Computed values

r2SCAN with HSE06 band edges gives an oxygen self-interstitial in alpha-bismuth tantalate (in the growth environment that most promotes this defect) a formation energy at the VBM for charge state +2 of 0.33 eV, a formation energy at the VBM for charge state +1 of 1.25 eV, a formation energy at the VBM for charge state 0 of 2.45 eV, a formation energy at the VBM for charge state -1 of 4.96 eV and a formation energy at the VBM for charge state -2 of 6.80 eV. r2SCAN+rVV10 gives Cu1 F3 O2 (001) (P2/m, No. 10) (O termination above O, from the bulk band edges) a conduction band minimum below the vacuum level of 6.83 eV. r2SCAN with HSE06 band edges predicts that fluorine at the oxygen position in δ-strontium metasilicate (most favourable growth environment for this defect, position 2i, (x, y, z) = (0.13, 0.6, 0.06)) has a formation energy at the VBM for charge state +1 of -3.07 eV, a formation energy at the VBM for charge state 0 of 2.72 eV and a formation energy at the VBM for charge state -1 of 6.99 eV. r2SCAN meta-GGA gives the (001) surface of Ca2Pd2Sb (C2/c) (ending in half a plane of Sb over Ca) an E_vac − EF of 3.45 eV.